Calculations on cadmium cyanamide (space group R-3m, No. 166) with r2SCAN yield an electron-phonon coupling λ with 0.05 holes per atom in r2SCAN of 0.185, a logarithmic mean energy of the phonons that couple with 0.05 holes per atom in r2SCAN of 22.5 meV, a superconducting temperature by anisotropic theory with 0.05 holes per atom in r2SCAN of 0.0 K and a superconducting temperature with 0.05 holes per atom in r2SCAN of 0.0 K.
With r2SCAN, we obtain for Cu2CdIn2Se5 (space group Cm) an electron-phonon coupling λ with 0.05 holes per atom in r2SCAN of 0.133, a logarithmic mean energy of the phonons that couple with 0.05 holes per atom in r2SCAN of 8.7 meV, a superconducting temperature by anisotropic theory with 0.05 holes per atom in r2SCAN of 0.0 K and a superconducting temperature with 0.05 holes per atom in r2SCAN of 0.0 K.
Calculations on cubic boron nitride with r2SCAN yield an electron-phonon coupling λ with 0.05 holes per atom in r2SCAN of 0.412, a logarithmic mean energy of the phonons that couple with 0.05 holes per atom in r2SCAN of 99.6 meV, a superconducting temperature by anisotropic theory with 0.05 holes per atom in r2SCAN of 5.2 K and a superconducting temperature with 0.05 holes per atom in r2SCAN of 5.3 K.
Calculations on AsP<sub>2</sub>Sr<sub>3</sub> (space group P-62m, No. 189) with r2SCAN yield an electron-phonon coupling λ with 0.05 holes per atom in r2SCAN of 0.201, a logarithmic mean energy of the phonons that couple with 0.05 holes per atom in r2SCAN of 13.9 meV, a superconducting temperature by anisotropic theory with 0.05 holes per atom in r2SCAN of 0.0 K and a superconducting temperature with 0.05 holes per atom in r2SCAN of 0.0 K.
With r2SCAN, we obtain for CdGa4P4S (space group R3m) an electron-phonon coupling λ with 0.05 holes per atom in r2SCAN of 0.25, a logarithmic mean energy of the phonons that couple with 0.05 holes per atom in r2SCAN of 20.7 meV, a superconducting temperature by anisotropic theory with 0.05 holes per atom in r2SCAN of 0.0 K and a superconducting temperature with 0.05 holes per atom in r2SCAN of 0.0 K.
Calculations on MgHg4Te5 (space group I-4m2) with r2SCAN yield an electron-phonon coupling λ with 0.05 holes per atom in r2SCAN of 0.167, a logarithmic mean energy of the phonons that couple with 0.05 holes per atom in r2SCAN of 5.2 meV, a superconducting temperature by anisotropic theory with 0.05 holes per atom in r2SCAN of 0.0 K and a superconducting temperature with 0.05 holes per atom in r2SCAN of 0.0 K.
Calculations on CdMg<sub>2</sub>Se<sub>5</sub>Zn<sub>2</sub> (space group Imm2, No. 44) with r2SCAN yield an electron-phonon coupling λ with 0.05 holes per atom in r2SCAN of 0.198, a logarithmic mean energy of the phonons that couple with 0.05 holes per atom in r2SCAN of 9.3 meV, a superconducting temperature by anisotropic theory with 0.05 holes per atom in r2SCAN of 0.0 K and a superconducting temperature with 0.05 holes per atom in r2SCAN of 0.0 K.
Calculations on GeSb<sub>2</sub>Se<sub>4</sub> (space group R3m, No. 160) with r2SCAN yield an electron-phonon coupling λ with 0.05 holes per atom in r2SCAN of 0.387, a logarithmic mean energy of the phonons that couple with 0.05 holes per atom in r2SCAN of 8.8 meV, a superconducting temperature by anisotropic theory with 0.05 holes per atom in r2SCAN of 0.3 K and a superconducting temperature with 0.05 holes per atom in r2SCAN of 0.3 K.
With r2SCAN, we obtain for tin monotelluride (space group Pnma, No. 62) an electron-phonon coupling λ with 0.05 holes per atom in r2SCAN of 0.54, a logarithmic mean energy of the phonons that couple with 0.05 holes per atom in r2SCAN of 6.6 meV, a superconducting temperature by anisotropic theory with 0.05 holes per atom in r2SCAN of 1.1 K and a superconducting temperature with 0.05 holes per atom in r2SCAN of 1.1 K. Measurements on SnTe (Fm-3m) find a superconducting temperature of 0.21 K (2e+21 carriers per cm³).
Calculations on AgInSe<sub>3</sub>Zn (space group Cm, No. 8) with r2SCAN yield an electron-phonon coupling λ with 0.05 holes per atom in r2SCAN of 0.099, a logarithmic mean energy of the phonons that couple with 0.05 holes per atom in r2SCAN of 10.9 meV, a superconducting temperature by anisotropic theory with 0.05 holes per atom in r2SCAN of 0.0 K and a superconducting temperature with 0.05 holes per atom in r2SCAN of 0.0 K.
With r2SCAN, we obtain for Cd<sub>2</sub>MgTe<sub>3</sub> (space group Cc, No. 9) an electron-phonon coupling λ with 0.05 holes per atom in r2SCAN of 0.228, a logarithmic mean energy of the phonons that couple with 0.05 holes per atom in r2SCAN of 6.3 meV, a superconducting temperature by anisotropic theory with 0.05 holes per atom in r2SCAN of 0.0 K and a superconducting temperature with 0.05 holes per atom in r2SCAN of 0.0 K.
With r2SCAN, we obtain for ordered InAs<sub>0.75</sub>P<sub>0.25</sub> (space group Pmm2, No. 25) an electron-phonon coupling λ with 0.05 holes per atom in r2SCAN of 0.185, a logarithmic mean energy of the phonons that couple with 0.05 holes per atom in r2SCAN of 12.5 meV, a superconducting temperature by anisotropic theory with 0.05 holes per atom in r2SCAN of 0.0 K and a superconducting temperature with 0.05 holes per atom in r2SCAN of 0.0 K.
Calculations on As<sub>2</sub>K<sub>2</sub>Pd (space group Cmcm, No. 63) with r2SCAN yield an electron-phonon coupling λ with 0.05 holes per atom in r2SCAN of 0.40, a logarithmic mean energy of the phonons that couple with 0.05 holes per atom in r2SCAN of 6.6 meV, a superconducting temperature by anisotropic theory with 0.05 holes per atom in r2SCAN of 0.5 K and a superconducting temperature with 0.05 holes per atom in r2SCAN of 0.3 K.
Calculations on CaGeTe<sub>2</sub> (space group Pm, No. 6) with r2SCAN yield an electron-phonon coupling λ with 0.05 holes per atom in r2SCAN of 0.999, a logarithmic mean energy of the phonons that couple with 0.05 holes per atom in r2SCAN of 4.3 meV, a superconducting temperature by anisotropic theory with 0.05 holes per atom in r2SCAN of 3.5 K and a superconducting temperature with 0.05 holes per atom in r2SCAN of 3.3 K.